Simulation summary

LAK gives monoclinic MoRuGe2 (P2_1) a density of states within about 0.4 eV of the Fermi level of 0.620 states/eV per atom.

DFT-PBEsol predicts that the rhombohedral ordered Cd0.25Zn0.75S (11-20) surface (R3m) (9.6 Å slab) has a surface energy of 0.4 J/m2.

CHGNet 0.3.0 (machine-learned potential) predicts that triclinic Y7RuO12 (P-1) (far configuration) (remark: doubtful: the cells may differ in a second way, such as a distortion that only some of them made, so their differences needn't come from the stated change) has an interaction energy of the pair (negative for attraction) of 0.124 eV.

DFT (LDA) predicts that Sn replacing Ga (SnGa) (14-fold site) in tetragonal Rh2NiGa3 (P4/mmm) (substitution level 1/12) (remark: doubtful: it includes the strain energy of another functional's geometry) has a substitution energy of 0.9 eV.

HSE12s predicts that tetragonal NbPd12Al3 (P4/mmm) has a density of states within about 0.4 eV of the Fermi level of 0.328 states/eV per atom.

MACE-MPA-0 (machine-learned potential) predicts that rhombohedral KRbSn2S3 (R-3m) has a bulk modulus of 18 GPa.

DFT (LDA) predicts that Ir replacing Sb (IrSb) (3-fold site) in rhombohedral Sb4Te3 (R-3m) (substitution level 1/16) (remark: doubtful: it includes the strain energy of another functional's geometry) has a substitution energy of 1.2 eV.

DFT-PBEsol gives the NiAs-type niobium monosulfide (11-20) surface (6.5 Å slab) a surface energy of 1.3 J/m2.

DFT-r2SCAN gives trigonal Pt2PdTe6 (P-31m) a lattice constant a of 7.027 Å, a lattice constant c of 5.383 Å, a density of 9.105 g/cm³, a mean distance to the nearest neighbour of 2.706 Å and a shortest distance between two atoms of 2.703 Å.

DFT-PBEsol gives a neutral Y-on-Ag antisite defect (YAg) in hexagonal YAgAl (P-6m2) (36-atom supercell) a density of states within about 0.4 eV of the Fermi level of 0.650 states/eV per atom.

PET-OMAD-S (machine-learned potential) predicts that the orthorhombic V3SiC (001) surface (Pnma) (16.7 Å slab) has a surface energy of 2.7 J/m2.

DFT-r2SCAN predicts that Bi replacing Zr (BiZr) in tetragonal HfZr2NbN4 (P4/mmm) (substitution level 1/8) has a substitution energy of 8.1 eV.

DFT-r2SCAN gives the (100) surface of V7Ru (I4/mmm) (8.4 Å film) a work function of 4.8 eV.

DFT-HSE06 predicts that a neutral P-on-In antisite defect (PIn) (site 1 of 3) in orthorhombic ordered In0.875Ga0.125P (Fmm2) (32-atom supercell) (remark: doubtful) has a net spin moment of the cell of 0.250 μB and a largest spin moment on one atom of 0.043 μB.

BEEF-vdW predicts that hexagonal MgAg6Bi (P-6m2) has a density of states within about 0.4 eV of the Fermi level of 0.318 states/eV per atom.

DD-RSH-CAM predicts that Mg replacing Ca (MgCa) in tetragonal CaWO4 (calcium tungsten oxide) (I4_1/a) (25% Mg-doped) has a theoretical widest gap near the Fermi level of 7.282 eV and a theoretical gap between filled and empty levels of 7.282 eV.

OFR2 predicts that the hexagonal ScNiAl (10-10) surface (P-62m) (17.7 Å slab) has a density of states within about 0.2 eV of the Fermi level of 0.816 states/eV per atom.

DFT-r2SCAN gives the neutral H self-interstitial (H(i)) in beta-silylpotassium (Pnma) (relative to the pure elements, supercell of 40 atoms) a formation energy of 0.8 eV.

DFT-r2SCAN gives the (110) surface plane of tetragonal LaSb (lanthanum antimonide) (P4/mmm) (11.7 Å slab) a surface energy of 0.7 J/m2.

MACE-MPA-0 (machine-learned potential) predicts that tetragonal Zr2Ta2Rh (I4/mmm) (remark: without LO-TO splitting) has a highest zone-center phonon frequency of 193 cm-1.

DFT-HSE06 gives NbVO5 (Pnma) a formation energy of -2.6 eV/atom.

DFT-PBEsol predicts that the (110) surface of SrNi4P2 (Cmmm) (14.9 Å film) has a surface energy of 1.4 J/m2.

DFT-PBEsol predicts that orthorhombic Ti3MoIr2 (Cmmm) has a volume of 15 Å³/atom.

r2SCAN+rVV10 gives a neutral S-on-Cl antisite defect (SCl) in orthorhombic CrSCl (chromium sulfide chloride) (Pmmn) (24-atom supercell) a net spin moment of the cell of 23 μB and a largest spin moment on one atom of 2.884 μB.